Task: estimate the DD-PBE0 on HSE06 geometries result for Ge on Zr's site next to La on Zr's site in monoclinic ZrO2 (P21/c) (charge 0, spin 1/2, about C1 symmetry, nucleus: Zr with 7 O at 2.06 to 2.21 Å, 2.18 Å from the atom with the most spin) (remark: a lower, rearranged state exists; the isotropic part is numerically unsure by about 3 MHz; the isotropic part lacks core polarization).
Answer: isotropic component of the ⁹¹Zr hyperfine tensor 6.82 MHz